Calculations on a neutral Ga vacancy in B2 RhGa in Pm-3m with DFT (r2SCAN) yield a change in net spin moment caused by a single vacancy of 0.00 Bohr magnetons. With DFT (r2SCAN), we obtain for SmCoGe2(1 7 0) surface in Cmcm an E_surf of 1.09 J m-2. With DFT (r2SCAN), we obtain for CuTe in R-3m a net spin moment of 0.00 μ_B/atom. With hybrid DFT (HSE06), we obtain for Cs3K(SO4)Te in R3m a calculated band-gap energy of 2.98 eV. Calculations on Ti9Zn6Sn2N6(0 0 1) surface in P-1 with DFT (r2SCAN) (remark: on (001), nearest to Sn and Zn) yield a r2SCAN E_act for surface dissociation of H2 (gas-phase initial state) of 1.18 eV and a r²SCAN transition state energy for dissociative chemisorption of H2 of 1.18 eV. With DFT (r2SCAN), we obtain for Hf8Si8PSe3S4 in P4mm a weighted surface energy of the Wulff shape of 0.71 J m-2, a surface area fraction of the dominant form on the equilibrium crystal shape of 65 %, a flatness of the minimum-surface-energy crystal shape of 4.05, a Wulff shape elongation of 1, a sphericity (Wulff construction) of 0.68 and a formation energy of a 5 nm nanoparticle of -1.013 eV per atom. Calculations on LaSc7In8F48 in R-3 with r2SCAN0 yield a net spin moment of 0.00 μ_B/atom. Calculations on MgNi2Si2 in P-3m1 with hybrid DFT (HSE06) yield a net spin moment of 0.00 μ_B/atom. With DFT (r2SCAN), we obtain for Hf3Pb2C2 in R-3m an atomic volume of 19.0 Å³/atom. With DFT (r2SCAN), we obtain for MnRuTe in F-43m a net spin moment of 1.03 μ_B/atom. Calculations on LiYMo6Se8 in P1 with DFT (r2SCAN) yield a shear modulus G of 36 GPa and an elastic modulus of 92 GPa. Calculations on a neutral V vacancy in V3(PO4)2 in Cmce (V-rich) with r2SCAN+U yield an E_f of 1.57 eV. Calculations on MgSc6Hf(AsO4)8 in I-42m with DFT (r2SCAN) yield a compression modulus of 158 GPa. With the study of adsorption in HSE06+D4 (starting from r2SCAN's structures), we obtain for the (105) surface of NiCuAl3 in I4mm (remark: on one of two sides that nearly tie) a HSE06+D4 adsorption energy of hydrogen of -0.27 eV. With RPBE, we obtain for Co9Ga8Sn2(0 0 1) surface in P4/mmm (slab: large) an energy of chlorine adsorption with the revised Perdew–Burke–Ernzerhof (RPBE) functional of -0.29 eV. Calculations on Ti2TcAl(1 0 3) surface in P4/mmm with DFT (r2SCAN) yield a vacuum work function of 4.26 eV. Calculations on Cr3PtN in P-1 with DFT (r2SCAN) yield a max. atomic moment of 2.51 Bohr magnetons, a saturation magnetization of 0.00 T and a magnitude of the spin polarisation P at the Fermi energy of 0.00 %. With r2SCANh, we obtain for Cu14Hg6CdIn13BS35 in P1 a calculated band-gap energy of 0.76 eV. Calculations on Cs6LiGa4NbS12 in C2 with DFT (r2SCAN) yield a shear modulus G of 8 GPa and an elastic modulus of 20 GPa. With hybrid DFT (HSE06), we obtain for Ca5Bi2Mg2TeI6 in P3m1 an atomic volume of 39.7 Å³/atom. Calculations on Zn4BeS5 in I-4m2 with DFT (r2SCAN) yield a conduction-band density of states effective mass of 0.24 m0, a DOS effective mass md* for holes of 1.50 m0, a minimum energy separation to the next conduction band for states near the CBM of 0.37 eV, a lightest principal electron mass of 0.24 m0, an effective electron mass mn* in the direction of largest mass of 0.28 m0 and an absolute CBM offset between spin channels of 0.00 eV. With DFT (r2SCAN), we obtain for Hf9V11Si10 in Pmm2 a compression modulus of 173 GPa. With DFT (r2SCAN), we obtain for SrNdCu4 in C2/m (remark: 4f moments left out) a net spin moment of 0.00 μ_B/atom. With vdW-DF3-opt2, we obtain for PbSnSeS in Cm a net spin moment of 0.00 μ_B/atom.